First-principles data

Compound & Space group & Case & Method & Remark & Result \\
\hline
isolated neutral Mn–Sb diatomic system & - & lowest state identified, spin-unrestricted SCF & scalar-relativistic r²SCAN & - & ⟨S²⟩ at 0.3 Å 1.00; ⟨S²⟩ at 0.35 Å 1.00; ⟨S²⟩ at 0.4 Å 2.33; ⟨S²⟩ at 0.45 Å 6.01; ⟨S²⟩ at 0.5 Å 2.01; ⟨S²⟩ at 0.6 Å 2.01 \\
amorphous InGaZnO4 & - & Ga atom (bonded to 4 O; 3.78 Å from the defect) at an O vacancy holding two H (charge 0; as two H on metals; the missing O was bonded to 2 Ga and 1 Zn; nearest metals Ga at 1.7 Å, Ga at 1.9 Å, Zn at 2.0 Å, Zn at 3.8 Å and In at 3.9 Å) & r2SCAN & not checked against measurements; a learned potential made the glass; with the core hole its sign may differ & initial-state contribution to the Ga 1s binding energy shift from the average over Ga atoms in the defect-free film 0.31 eV; initial-state Ga 1s core-level shift (CLS) from the same atom's binding energy in the pristine structure -0.04 eV \\
antipolar orthorhombic (Pbca) Hf0.5Zr0.5O2 with Fe on 6.25% of the cation sites and compensating vacancies on 1.56% of the O sites & - & stress-free, one quasi-random Hf15Zr15Fe2O63 cell & r²SCAN+rVV10 & not checked against measurements & theoretical electronic band gap (counting any defect levels) 1.98 eV \\
gas-phase dissociative ionization e⁻ + BMe(NH3) → B(NH3)⁺ + CH3 + 2 e⁻ & - & - & r²SCAN-D4//ωB97X-D3(BJ) & not checked against measurements & thermodynamic threshold (T = 0 K) 9.66 eV \\
gas-phase ion-pair formation e⁻ + HMe-amd → CH3NHC(CH3)NCH2⁺ + H⁻ + e⁻ & - & parent molecule: N,N'-dimethylacetamidine & r²SCAN-D4//ωB97X-D3(BJ) & not checked against measurements & thermodynamic threshold (T = 0 K) 8.56 eV \\
the reaction Ti(NH2)Cl2* → Ti(HCl)(NH)Cl* on N/Ti-terminated TiN(100) & - & - & optB88-vdW//rev-vdW-DF2 & the same calculation in rev-vdW-DF2 missed its lab check & activation energy from the adsorbed reactant 2.58 eV \\
cubic W & Im-3m & (111) biaxial tension, equal in-plane strains, zero out-of-plane normal stress & PBEsol & not checked against measurements; in r2SCAN an instability sets in before the peak & biaxial σ$_{ideal}$ (true stress, first peak) 52.3 GPa; engineering strain at the ideal biaxial strength 20 % \\
clean ruthenium (0001) surface & - & reaction Ru(dmbd)(CO)3 → C9H9O3Ru* + H* (by C-H scission; Ru(dmbd)(CO)3 = tricarbonyl(2,3-dimethylbutadiene)ruthenium) at a full inhibitor layer of butanal (bound by butanal → C4H7O* + ½ H2; 3.8 per nm²), supercell area 1.57 nm², p$_{gas}$ = 10 Pa & transition-state theory on rev-vdW-DF2//r²SCAN+rVV10 & not checked against measurements; an unconfirmed saddle; the inhibitors move aside, over an unknown barrier; with estimated vibrations & log10 of the rate constant from the adsorbed state in s⁻¹ at 250 °C -3.1 \\
wurtzite-type Al$_{0.67}$Sc$_{0.33}$N(0001) capacitor with Ti-terminated TiN(111) electrodes at zero bias & - & 8 cation planes thick, ordered alloy with zigzag chains of the rarer cation, rock-salt TiN strained to fit the film, abrupt single-domain model, with 1 N added for each outermost cation at its top interface, polarized toward the top interface & PBEsol on r²SCAN+rVV10 geometries & the same calculation in HSE06 missed its lab check; the electrode is strained by up to 5.6% & electron injection barrier at the electrode from which the polarization points away 0.48 eV; n-type SBH (polarization into the interface) 1.74 eV; hole Schottky barrier height with polarization pointing away from the interface 2.41 eV; p-type Schottky barrier with polarisation pointing towards the interface 1.15 eV \\
reaction HCl* → Cl* + H* on Si-terminated ZrSi2(021) (axes c < a < b) & - & - & harmonic transition-state theory on RPBE//rev-vdW-DF2 & the saddle is mainly another motion than the bond's breaking & 300 °C reverse rate constant per site at unit coverages, log10(k/s⁻¹) -2.2; log10 of the probability of reaction per surface impingement from the gas at 300 °C -3.5 \\
rocksalt-structured Al$_{0.67}$Sc$_{0.33}$N with 8.33% of its cation sites taken by Mg and 8.33% by Ti & - & fully relaxed Al$_{24}$Sc$_{16}$Ti$_4$Mg$_4$N$_{48}$ supercell, one special quasi-random structure & r²SCAN+rVV10 & - & effective coordination of Ti atoms 5.8; average length of bonds to Ti 2.077 Å; effective coordination of N atoms 5.7; average length of bonds to N 2.110 Å \\
single Rh adatom on Rh(111) with 25% of the surface-layer atoms replaced by Sb & - & - & transition-state theory on RPBE with PBEsol's prefactor & not checked against measurements; the added element's arrangement is assumed; only a scale, as the barrier is under 3 kT & k$_{hop}$ per path along the easiest direction (T = 250 °C) 8.9e+10 s⁻¹; k$_{hop}$ per path along the easiest direction (T = 400 °C) 1.7e+11 s⁻¹ \\